Calculated properties

[PBE0@PBE] zirconium disulfide, 2D slab, ε_biax = +2% in plane: calculated minimum direct band gap = 3.563 eV
[PBE] La3Ti2N3O4 [I-4m2]: ΔE_f = -2.51 eV/atom
[SevenNet-0 (machine-learned potential)] Pb3HfNb2O9 [Cmmm], +2.4% biaxial strain in the (001) plane: strain-induced change in total energy = 15.10 meV atom⁻¹, mean in-plane stress σ_∥ (positive = tensile) = 6.749 GPa
[PBEsol] monoclinic V₃Se₄ [C2/m], (001) biaxial strain, ε = -1%: longest V–neighbour distance in the first coordination sphere = 2.794 Å, ε_zz (z normal to the (001) plane) = 0.512 %